Calculated properties

* SnLa2TiO6 [P21/c]: hybrid DFT (HSE06) computed smallest direct gap 2.062 eV
* Zr3V2Zn [P4/mmm], on the lattice of Zr3Ti2Zn: DFT (PBEsol) (remark: without LO-TO splitting) top optical phonon 240 cm⁻¹
* InPd [P63/mmc]: hybrid DFT (HSE06) density of states within about 0.2 eV of the Fermi level 0.306 states/eV per atom, mean Fermi velocity 10.16 10⁵ m/s
* scandium zinc aluminum oxide (ScZnAlO4) [R3m, #160]: TASK computed band gap 4.93 eV
* Cd3Hg2S4Se [R3m, #160]: DD-RSH-CAM+SOC computed band gap 1.15 eV
* V2CSn [R-3m, #166]: r2SCAN+SOC density of states within about 0.2 eV of the Fermi level 0.896 states/eV per atom, mean Fermi velocity 3.294 10⁵ m/s
* Ca4PoTe3 [Pm-3m, #221]: DFT (LDA) longitudinal speed of sound in a polycrystal 3.999 km/s, transverse speed of sound in a polycrystal 2.364 km/s, elastic Debye temperature 248.8 K
* SrNiTeO6 [P312]: DFT (PBEsol) mean electron mass 2.04 electron masses